* Zn2InBi2 (space group I4/mmm): LDA volume 24.7 Å³/atom
* C2H12B2N2 (space group P2_1/c), P = 6 GPa: r2SCAN+rVV10 calculated band gap 6.56 eV
* Na3Sr3Sb2Bi (space group P-62m): r2SCAN formation energy -0.99 eV/atom
* SrMg2Sb2O8 (space group P-3): DSH calculated band gap 6.34 eV